First-principles data

LDA on r2SCAN+rVV10 geometries run on lanthanum replacing hafnium paired with a vacancy of oxygen at the 180-degree domain wall on (100) in polar orthorhombic (Pca21) Hf₀.₅Zr₀.₅O₂, with the tetragonal pattern reversed and the polar layers in register, cations ordered in planes that alternate along c, charge +1, defect at (0, 0, 0) and (0.25, -0.25, -0.25) of the non-polar parent's cell, 3-fold O site, one defect per 51 Å² of wall (remark: not checked against measurements; the defect partly reverses its neighbours; the defect changes its form as the wall passes; uncorrected for its images' field, which can attract the wall) finished: size of its energy difference between the two domains = 0.160 eV
HSE06 on r2SCAN+rVV10 geometries run on La in place of Zr paired with a vacancy of O at the 180° domain wall on (010) in polar orthorhombic (Pca21) ZrO2, with the tetragonal pattern kept and the polar layers in register, charge +1, defect at (0, 0, 0) and (-0.25, -0.25, -0.25) of the non-polar parent's cell, 3-fold O site, one defect per 54 Å² of wall (remark: not checked against measurements; the defect's form is only metastable; uncorrected for its images' field, which can attract the wall; the defect changes its form as the wall passes) finished: size of its energy difference between the two domains = 0.235 eV
HSE06 on r2SCAN+rVV10 geometries run on proton bound to O at the 180° domain wall on (11-20) in R3c LiTaO3, the Y wall, charge +1, defect at (0.25, 0.625, 0.875) of the non-polar parent's rhombohedral cell, one defect per 81 Å² of wall (remark: not checked against measurements; uncorrected for its images' field, which can attract the wall) finished: size of its energy difference between the two domains = 0.004 eV
PBEsol on r2SCAN+rVV10 geometries run on N replacing a host O atom at the head-to-tail 90° domain wall lying in the (011) plane of orthorhombic HfO₂ (Pca2_1, No. 29), a twin that exchanges b and c, by the operation (a,c,b), charge -1, defect at (0.25, 0.75, 0.25) of the non-polar parent's cell, O site 3-fold in one domain and 4-fold in the other, one defect per 74 Å² of wall (remark: not checked against measurements; the periodic cell distorts the wall's potential step; uncorrected for its images' field, which can attract the wall) finished: size of its energy difference between the two domains = 0.368 eV
LDA on r2SCAN+rVV10 geometries run on N replacing a host O atom at the head-to-tail 90° domain wall lying in the (011) plane of orthorhombic Hf₀.₅Zr₀.₅O₂ (Pca2_1, No. 29), a twin that exchanges b and c, by the operation (a,c,b), cations ordered in planes that alternate along a, charge -1, defect at (0.25, 0.75, 0.75) of the non-polar parent's cell, 3-fold O site, one defect per 75 Å² of wall (remark: not checked against measurements; the periodic cell distorts the wall's potential step; uncorrected for its images' field, which can attract the wall) finished: size of its energy difference between the two domains = 0.001 eV
LDA on r2SCAN+rVV10 geometries run on aluminum replacing hafnium paired with a vacancy of oxygen at the 180-degree domain wall on (100) in polar orthorhombic (Pca21) Hf₀.₅Zr₀.₅O₂, with the tetragonal pattern reversed and the polar layers in register, cations ordered in planes that alternate along c, charge +1, defect at (0, 0, 0) and (0.25, -0.25, 0.25) of the non-polar parent's cell, 3-fold O site, one defect per 51 Å² of wall (remark: not checked against measurements; the defect changes its form as the wall passes; uncorrected for its images' field, which can attract the wall) finished: size of its energy difference between the two domains = 0.013 eV
r2SCAN+rVV10 run on yttrium replacing hafnium paired with a vacancy of oxygen at the 180-degree domain wall on (100) in polar orthorhombic (Pca21) Hf₀.₅Zr₀.₅O₂, with the tetragonal pattern reversed and the polar layers in register, cations ordered in planes that alternate along c, charge +1, defect at (0, 0, 0) and (-0.25, -0.25, -0.25) of the non-polar parent's cell, 3-fold O site, one defect per 51 Å² of wall (remark: not checked against measurements; uncorrected for its images' field, which can attract the wall; the defect changes its form as the wall passes) finished: size of its energy difference between the two domains = 0.805 eV
HSE06 on r2SCAN+rVV10 geometries run on lanthanum replacing hafnium paired with a vacancy of oxygen at the 180-degree domain wall on (010) in polar orthorhombic (Pca21) HfO₂, with the tetragonal pattern kept and the polar layers in register, charge +1, defect at (0, 0, 0) and (-0.25, -0.25, 0.25) of the non-polar parent's cell, 3-fold O site, one defect per 53 Å² of wall (remark: not checked against measurements; the defect's form is only metastable; uncorrected for its images' field, which can attract the wall) finished: size of its energy difference between the two domains = 0.359 eV
PBEsol on r2SCAN+rVV10 geometries run on Al in place of Zr at the 180° domain wall on (100) in polar orthorhombic (Pca21) ZrO2, with the tetragonal pattern reversed and the polar layers in register, charge -1, defect at (0, 0, 0) of the non-polar parent's cell, one defect per 51 Å² of wall (remark: not checked against measurements; uncorrected for its images' field, which can attract the wall) finished: size of its energy difference between the two domains = 0.006 eV
PBEsol on r2SCAN+rVV10 geometries run on substitutional Mg_Hf defect at the (010) 180° domain wall of Pca2_1 Hf₀.₅Zr₀.₅O₂, with the tetragonal pattern kept and the polar layers in register, cations ordered in planes that alternate along c, charge -2, defect at (0, 0, 0) of the non-polar parent's cell, one defect per 53 Å² of wall (remark: not checked against measurements; uncorrected for its images' field, which can attract the wall) finished: size of its energy difference between the two domains = 0.000 eV
PBEsol on r2SCAN+rVV10 geometries run on yttrium replacing hafnium paired with a vacancy of oxygen at the 180-degree domain wall on (100) in polar orthorhombic (Pca21) HfO₂, with the tetragonal pattern kept and the polar layers in register, charge +1, defect at (0, 0, 0) and (0.25, -0.25, -0.25) of the non-polar parent's cell, 3-fold O site, one defect per 51 Å² of wall (remark: not checked against measurements; uncorrected for its images' field, which can attract the wall) finished: size of its energy difference between the two domains = 0.223 eV
LDA on r2SCAN+rVV10 geometries run on Si in place of Hf at the 180° domain wall on (010) in polar orthorhombic (Pca21) HfO2, with the tetragonal pattern kept and the polar layers in register, charge 0, defect at (0, 0, 0) of the non-polar parent's cell, one defect per 53 Å² of wall (remark: not checked against measurements) finished: size of its energy difference between the two domains = 0.002 eV
LDA on r2SCAN+rVV10 geometries run on vacancy on the O sublattice at the 180° ferroelectric domain wall on (100) in polar orthorhombic (Pca2₁) Hf₀.₅Zr₀.₅O₂, with the tetragonal pattern kept and the polar layers in register, cations ordered in planes that alternate along c, charge +2, defect at (0.25, 0.75, 0.25) of the non-polar parent's cell, 3-fold O site, one defect per 51 Å² of wall (remark: not checked against measurements; the defect changes its form as the wall passes; the periodic cell distorts the wall's potential step; uncorrected for its images' field, which can attract the wall) finished: size of its energy difference between the two domains = 0.076 eV
PBEsol on r2SCAN+rVV10 geometries run on yttrium replacing zirconium paired with a vacancy of oxygen at the 180-degree domain wall on (100) in polar orthorhombic (Pca21) ZrO₂, with the tetragonal pattern reversed and the polar layers in register, charge +1, defect at (0, 0, 0) and (0.25, -0.25, 0.25) of the non-polar parent's cell, 3-fold O site, one defect per 51 Å² of wall (remark: not checked against measurements; the defect changes its form as the wall passes; uncorrected for its images' field, which can attract the wall) finished: size of its energy difference between the two domains = 0.003 eV
LDA on r2SCAN+rVV10 geometries run on Al_Hf–V_O defect pair at a 90° head-to-tail domain wall on the (011) plane of ferroelectric HfO₂ (Pca21), a twin that exchanges b and c, by the operation (a,c,b), charge +1, defect at (0, 0, 0) and (0.25, -0.25, -0.25) of the non-polar parent's cell, 3-fold O site, one defect per 74 Å² of wall (remark: not checked against measurements; the periodic cell distorts the wall's potential step; uncorrected for its images' field, which can attract the wall) finished: size of its energy difference between the two domains = 0.001 eV
r2SCAN on r2SCAN+rVV10 geometries run on substitutional Si_Hf defect at the (010) 180° domain wall of Pca2_1 Hf₀.₅Zr₀.₅O₂, with the tetragonal pattern kept and the polar layers in register, cations ordered in planes that alternate along c, at -2% biaxial strain across the polar axis, charge 0, defect at (0, 0, 0) of the non-polar parent's cell, one defect per 53 Å² of wall (remark: not checked against measurements) finished: size of its energy difference between the two domains = 0.001 eV